DFT results

With rev-vdW-DF2, we obtain for the band of the symmetric N-C stretch of CH3 bonded to N (one mode per cell) at the reacting site before the step O-H* + O-SiMe2(NMe2)* → (O)2SiMe2* + HNMe2 (earlier: SiMe2(NMe2)2 binds at O-H and loses NMe2 as HNMe2) on amorphous SiO2 with 4.1 OH per nm² (1.5 nm² cell) (remark: one small patch, and a learned potential made the glass) a mean internuclear distance r of the bonds taking part in the stretch of 1.474 Å.